Calculated properties

Formula & Space group & Case & Theory & Remark & Result \\
\hline
Ga$_{7}$AlAs$_{8}$ & Fmm2 & Ti$_\text{Ga}$ (site 1 of 3), 1-in-21 replacement & DFT (PBEsol) & - & total magnetic moment per cell 0.998 Bohr magnetons; maximum spin magnetic moment on a single atom 0.676 Bohr magnetons \\
KCdSbCl6 & P312 & neutral Sb interstitial, 27-atom cell & optB88-vdW & - & total magnetic moment per cell 1 Bohr magnetons; maximum spin magnetic moment on a single atom 0.288 Bohr magnetons \\
PbCo$_{2}$F$_{6}$ & P$\bar{3}$1m & neutral Co$_\text{i}$, calculated in a cell of 27 atoms & N12 & - & total magnetic moment per cell 19 Bohr magnetons; maximum spin magnetic moment on a single atom 2.565 Bohr magnetons \\
Ag2Al2S3Se & C2 & Sb substituting for S (site 1 of 2), 1 in 12 & HLE17 & - & total magnetic moment per cell 0.997 Bohr magnetons; maximum spin magnetic moment on a single atom 0.313 Bohr magnetons \\
tetragonal SrTiO$_{3}$ & - & Ba$_\text{Ti}$, 1-in-8 replacement & MS1 & - & total magnetic moment per cell 2 Bohr magnetons; maximum spin magnetic moment on a single atom 0.284 Bohr magnetons \\
KBaVF6 & P3m1 & neutral Cu interstitial, 27-atom cell & r2SCAN meta-GGA & - & total magnetic moment per cell 7 Bohr magnetons; maximum spin magnetic moment on a single atom 2.020 Bohr magnetons \\
AgAlS$_{2}$ & P3m1 & W$_\text{Ag}$, 1-in-9 replacement & PBEsol+SOC & doubtful: the moment doesn't fit the electron count, so bands are partly filled on this k-mesh & total magnetic moment per cell 4.505 Bohr magnetons; maximum spin magnetic moment on a single atom 2.294 Bohr magnetons; magnitude of the largest atomic orbital magnetic moment 0.071 Bohr magnetons \\
MnCr$_{2}$Se$_{4}$ & P$\bar{1}$ & neutral Vac$_\text{Cr}$, calculated in a cell of 28 atoms & TASK & doubtful: the moment doesn't fit the electron count, so bands are partly filled on this k-mesh & total magnetic moment per cell 2.19 Bohr magnetons; maximum spin magnetic moment on a single atom 4.226 Bohr magnetons \\
Li$_{2}$YO$_{6}$I & R$\bar{3}$ & Te$_\text{I}$, 1-in-4 replacement & mBEEF & - & total magnetic moment per cell 1 Bohr magnetons; maximum spin magnetic moment on a single atom 0.134 Bohr magnetons \\
Ti$_{4}$Co$_{7}$Ge$_{6}$ & Im$\bar{3}$m & Sn$_\text{Co}$ (6-fold site), 1-in-14 replacement & DFT (PBEsol) & doubtful & total magnetic moment per cell 1.252 Bohr magnetons \\
Cd$_{2}$SSe & I2$_{1}$2$_{1}$2$_{1}$ & Sb$_\text{S}$ (site 1 of 2), 1-in-8 replacement & DFT-LDA & doubtful & total magnetic moment per cell 0.223 Bohr magnetons; maximum spin magnetic moment on a single atom 0.110 Bohr magnetons \\
montebrasite (LiHAlPO5) & - & tin incorporated on the phosphorus sublattice, sublattice concentration 1/4 & r2SCAN meta-GGA & - & total magnetic moment per cell 1 Bohr magnetons; maximum spin magnetic moment on a single atom 0.749 Bohr magnetons \\
RbNaAgSb & P2$_{1}$/m & neutral Ag$_\text{Sb}$, calculated in a cell of 32 atoms & DFT (PBEsol) & doubtful & total magnetic moment per cell 0.198 Bohr magnetons; maximum spin magnetic moment on a single atom 0.008 Bohr magnetons \\
CsCu$_{2}$Cl$_{2}$I & P2$_{1}$/m & neutral Cl$_\text{i}$, calculated in a cell of 24 atoms & DFT-LDA & doubtful & total magnetic moment per cell 0.005 Bohr magnetons; maximum spin magnetic moment on a single atom 0.001 Bohr magnetons \\
Cr2S3Se & P3m1 & neutral Se vacancy, 24-atom cell & rVV10 & doubtful & total magnetic moment per cell 3.996 Bohr magnetons; maximum spin magnetic moment on a single atom 1.511 Bohr magnetons \\
LiH3O2 & C2/m & P substituting for O (3-fold site), 1 in 16 & r²SCAN+D3(BJ) & - & total magnetic moment per cell 1 Bohr magnetons \\